First-principles data

Task: estimate the optB88-vdW//rev-vdW-DF2 result for an adlayer of hfac on Ru(0001) (1.59 nm² cell, hfac: hexafluoroacetylacetonate) (remark: not checked against measurements).
Answer: mean formation energy per adsorbate (0.6 per nm², against H2O(g), CH4(g), HF(g) and H2(g)) 7.38 eV, mean formation energy per adsorbate (1.3 per nm², against H2O(g), CH4(g), HF(g) and H2(g)) 7.36 eV, mean formation energy per adsorbate (1.9 per nm², against H2O(g), CH4(g), HF(g) and H2(g)) 7.38 eV, mean formation energy per adsorbate (2.5 per nm², against H2O(g), CH4(g), HF(g) and H2(g)) 7.77 eV and mean formation energy per adsorbate (3.1 per nm², against H2O(g), CH4(g), HF(g) and H2(g)) 8.18 eV

Q: What does RPBE//rev-vdW-DF2 give for a MeCp* layer on Ir(211) (in-plane cell area 1.82 nm²) (remark: not checked against measurements)?
A: The mean formation energy per adsorbate (0.5 per nm², against CH4(g) and H2(g)) is 5.59 eV, the mean formation energy per adsorbate (1.1 per nm², against CH4(g) and H2(g)) is 5.64 eV, the mean formation energy per adsorbate (1.6 per nm², against CH4(g) and H2(g)) is 5.83 eV, the mean formation energy per adsorbate (2.2 per nm², against CH4(g) and H2(g)) is 5.95 eV, the mean formation energy per adsorbate (2.7 per nm², against CH4(g) and H2(g)) is 6.64 eV and the mean formation energy per adsorbate (3.3 per nm², against CH4(g) and H2(g)) is 7.18 eV.

Q: What does RPBE//rev-vdW-DF2 give for an adlayer of SiF on Si-terminated NiSi2(111) (1.15 nm² cell) (remark: not checked against measurements)?
A: The mean formation energy per adsorbate (0.9 per nm², against HF(g), SiH4(g) and H2(g)) is -0.65 eV, the mean formation energy per adsorbate (5.2 per nm², against HF(g), SiH4(g) and H2(g)) is -1.12 eV, the mean formation energy per adsorbate (7.8 per nm², against HF(g), SiH4(g) and H2(g)) is -0.86 eV, the mean formation energy per adsorbate (10.4 per nm², against HF(g), SiH4(g) and H2(g)) is -0.73 eV and the mean formation energy per adsorbate (12.2 per nm², against HF(g), SiH4(g) and H2(g)) is -0.54 eV.

Q: What does optB88-vdW//rev-vdW-DF2 give for an adlayer of atomic Mo on Mo/N-terminated β-Mo2N(001) (in-plane cell area 1.08 nm²) (remark: not checked against measurements; at best metastable in rev-vdW-DF2)?
A: The mean formation energy per adsorbate (20.4 per nm², against Mo(s)) is 0.51 eV.

Task: estimate the RPBE//rev-vdW-DF2 result for CH₂CHCH₂* on Mo(111) (in-plane cell area 1.2 nm²) (remark: a forced packing, past saturation).
Answer: mean formation energy per adsorbate (6.7 per nm², against CH4(g) and H2(g)) 3.89 eV

Q: What does optB88-vdW//rev-vdW-DF2 give for CN on CsCl-type RuSi(110) with mixed Ru/Si termination (in-plane cell area 0.97 nm²) (remark: not checked against measurements)?
A: The mean formation energy per adsorbate (1.0 per nm², against CH4(g), NH3(g) and H2(g)) is 2.54 eV, the mean formation energy per adsorbate (3.1 per nm², against CH4(g), NH3(g) and H2(g)) is 2.60 eV and the mean formation energy per adsorbate (4.1 per nm², against CH4(g), NH3(g) and H2(g)) is 2.61 eV.

Q: What does RPBE//rev-vdW-DF2 give for adsorbed layer of Br atoms on Si-terminated Mo₅Si₃(110) (in-plane cell area 1.01 nm²) (remark: not checked against measurements)?
A: The mean formation energy per adsorbate (8.0 per nm², against Br2(g)) is -1.18 eV and the mean formation energy per adsorbate (9.0 per nm², against Br2(g)) is -0.98 eV.

Q: What does RPBE//rev-vdW-DF2 give for an adlayer of Cp on Si-terminated IrSi(011) (axes b < a < c) (in-plane cell area 1.57 nm²) (remark: not checked against measurements; at best metastable in rev-vdW-DF2; a forced packing, past saturation)?
A: The mean formation energy per adsorbate (5.7 per nm², against CH4(g) and H2(g)) is 8.01 eV.

Task: estimate the rev-vdW-DF2 result for W(110) bearing a layer of W adatoms (in-plane cell area 1.14 nm²) (remark: not checked against measurements; lies above a mixture of thinner and denser layers in rev-vdW-DF2).
Answer: mean formation energy per adsorbate (3.5 per nm², against W(s)) 0.91 eV, mean formation energy per adsorbate (5.3 per nm², against W(s)) 0.81 eV, mean formation energy per adsorbate (7.0 per nm², against W(s)) 0.56 eV, mean formation energy per adsorbate (8.8 per nm², against W(s)) 0.51 eV, mean formation energy per adsorbate (10.5 per nm², against W(s)) 0.34 eV and mean formation energy per adsorbate (12.3 per nm², against W(s)) 0.22 eV

Q: What does RPBE//rev-vdW-DF2 give for NH-covered Si-terminated CoSi₂(111) (in-plane cell area 1.12 nm²) (remark: not checked against measurements)?
A: The mean formation energy per adsorbate (0.9 per nm², against NH3(g) and H2(g)) is 0.65 eV.

Task: estimate the optB88-vdW//rev-vdW-DF2 result for adsorbed layer of O atoms on Al-terminated Al₃Ta(110) (in-plane cell area 1.4 nm²) (remark: not checked against measurements; the surface itself rearranges; lies above a mixture of thinner and denser layers in rev-vdW-DF2; may be far too high, as forms that rebuild the surface were set aside).
Answer: mean formation energy per adsorbate (17.2 per nm², against O2(g)) -4.31 eV

Task: estimate the RPBE//rev-vdW-DF2 result for atomic F adlayer on Hf/N-terminated HfN(100) (in-plane cell area 1.03 nm²) (remark: not checked against measurements; the surface itself rearranges; the program warned about an electronic state).
Answer: mean formation energy per adsorbate (13.6 per nm², against F2(g)) -4.27 eV and mean formation energy per adsorbate (15.6 per nm², against F2(g)) -4.14 eV

Task: estimate the RPBE//rev-vdW-DF2 result for adsorbed layer of O atoms on Al-terminated Al₃Ti(110) (in-plane cell area 1.4 nm²) (remark: not checked against measurements).
Answer: mean formation energy per adsorbate (0.7 per nm², against O2(g)) -3.74 eV

Task: estimate the RPBE//rev-vdW-DF2 result for an adlayer of acac on Al-terminated θ-CuAl2(001) (1.46 nm² cell, acac: acetylacetonate) (remark: not checked against measurements; the surface itself rearranges; a forced packing, past saturation).
Answer: mean formation energy per adsorbate (4.8 per nm², against CH4(g), H2O(g) and H2(g)) 6.71 eV and mean formation energy per adsorbate (5.5 per nm², against CH4(g), H2O(g) and H2(g)) 7.66 eV

Task: estimate the rev-vdW-DF2 result for an adlayer of Me-amd on Al/Co-terminated CoAl(110) (1.6 nm² cell, Me-amd: N,N'-dimethylacetamidinate) (remark: not checked against measurements).
Answer: mean formation energy per adsorbate (0.6 per nm², against CH4(g), NH3(g) and H2(g)) 2.79 eV, mean formation energy per adsorbate (1.9 per nm², against CH4(g), NH3(g) and H2(g)) 2.83 eV, mean formation energy per adsorbate (2.5 per nm², against CH4(g), NH3(g) and H2(g)) 2.88 eV, mean formation energy per adsorbate (3.1 per nm², against CH4(g), NH3(g) and H2(g)) 3.02 eV and mean formation energy per adsorbate (3.8 per nm², against CH4(g), NH3(g) and H2(g)) 3.32 eV

Q: What does RPBE//rev-vdW-DF2 give for CH* on Pt(111) (in-plane cell area 1.29 nm²) (remark: lies above a mixture of thinner and denser layers in rev-vdW-DF2)?
A: The mean formation energy per adsorbate (13.2 per nm², against CH4(g) and H2(g)) is 2.04 eV.

Task: estimate the rev-vdW-DF2 result for an adlayer of Cp on Ni(111) (in-plane cell area 1.32 nm²) (remark: not checked against measurements).
Answer: mean formation energy per adsorbate (0.8 per nm², against CH4(g) and H2(g)) 4.12 eV, mean formation energy per adsorbate (1.5 per nm², against CH4(g) and H2(g)) 4.20 eV, mean formation energy per adsorbate (2.3 per nm², against CH4(g) and H2(g)) 4.26 eV and mean formation energy per adsorbate (3.0 per nm², against CH4(g) and H2(g)) 4.38 eV

Q: What does optB88-vdW//rev-vdW-DF2 give for an adlayer of EtCp on Ni-terminated δ-Ni2Si(100) (axes b < a < c) (1.05 nm² cell) (remark: not checked against measurements)?
A: The mean formation energy per adsorbate (1.0 per nm², against CH4(g) and H2(g)) is 5.40 eV, the mean formation energy per adsorbate (1.9 per nm², against CH4(g) and H2(g)) is 5.51 eV, the mean formation energy per adsorbate (2.9 per nm², against CH4(g) and H2(g)) is 5.88 eV, the mean formation energy per adsorbate (3.8 per nm², against CH4(g) and H2(g)) is 6.26 eV and the mean formation energy per adsorbate (4.8 per nm², against CH4(g) and H2(g)) is 6.65 eV.

Q: What does r2SCAN+rVV10//rev-vdW-DF2 give for Ni₂Al₃(101̄1) slab with Al termination and an adsorbed layer of Al atoms (in-plane cell area 1.21 nm²) (remark: not checked against measurements; the program warned about an electronic state)?
A: The mean formation energy per adsorbate (6.6 per nm², against Al(s)) is -0.05 eV, the mean formation energy per adsorbate (8.3 per nm², against Al(s)) is -0.03 eV, the mean formation energy per adsorbate (10.8 per nm², against Al(s)) is -0.02 eV and the mean formation energy per adsorbate (12.4 per nm², against Al(s)) is -0.02 eV.

Task: estimate the r2SCAN+rVV10//rev-vdW-DF2 result for an adlayer of SiCl on Si-terminated MnP-type RhSi(011) (axes b < a < c) (1.58 nm² cell) (remark: not checked against measurements).
Answer: mean formation energy per adsorbate (0.6 per nm², against SiH4(g), HCl(g) and H2(g)) -1.57 eV, mean formation energy per adsorbate (2.5 per nm², against SiH4(g), HCl(g) and H2(g)) -1.90 eV, mean formation energy per adsorbate (5.1 per nm², against SiH4(g), HCl(g) and H2(g)) -1.86 eV, mean formation energy per adsorbate (6.3 per nm², against SiH4(g), HCl(g) and H2(g)) -1.73 eV, mean formation energy per adsorbate (7.6 per nm², against SiH4(g), HCl(g) and H2(g)) -1.65 eV and mean formation energy per adsorbate (10.1 per nm², against SiH4(g), HCl(g) and H2(g)) -1.27 eV

Task: estimate the r2SCAN+rVV10//rev-vdW-DF2 result for an adlayer of NH on Si-terminated ZrSi2(021) (axes c < a < b) (0.92 nm² cell) (remark: not checked against measurements; the surface itself rearranges; at best metastable in rev-vdW-DF2).
Answer: mean formation energy per adsorbate (18.6 per nm², against NH3(g) and H2(g)) -0.16 eV

Task: estimate the RPBE//rev-vdW-DF2 result for an adlayer of EtCp on Al/Ir-terminated IrAl(110) (1.02 nm² cell) (remark: not checked against measurements).
Answer: mean formation energy per adsorbate (1.0 per nm², against CH4(g) and H2(g)) 7.95 eV, mean formation energy per adsorbate (2.0 per nm², against CH4(g) and H2(g)) 7.97 eV, mean formation energy per adsorbate (2.9 per nm², against CH4(g) and H2(g)) 8.46 eV and mean formation energy per adsorbate (3.9 per nm², against CH4(g) and H2(g)) 8.73 eV

Q: What does optB88-vdW//rev-vdW-DF2 give for an adlayer of Me-amd on Al-terminated RuAl(100) (1.07 nm² cell, Me-amd: N,N'-dimethylacetamidinate) (remark: not checked against measurements)?
A: The mean formation energy per adsorbate (0.9 per nm², against CH4(g), NH3(g) and H2(g)) is 1.89 eV, the mean formation energy per adsorbate (1.9 per nm², against CH4(g), NH3(g) and H2(g)) is 1.84 eV, the mean formation energy per adsorbate (2.8 per nm², against CH4(g), NH3(g) and H2(g)) is 1.86 eV and the mean formation energy per adsorbate (3.7 per nm², against CH4(g), NH3(g) and H2(g)) is 2.15 eV.

Q: What does rev-vdW-DF2 give for N/t-WSi₂(112) adlayer system with atomic N on the Si termination (in-plane cell area 1.24 nm²) (remark: not checked against measurements; the surface itself rearranges)?
A: The mean formation energy per adsorbate (4.8 per nm², against N2(g)) is -0.95 eV, the mean formation energy per adsorbate (7.2 per nm², against N2(g)) is -0.90 eV and the mean formation energy per adsorbate (9.6 per nm², against N2(g)) is -0.80 eV.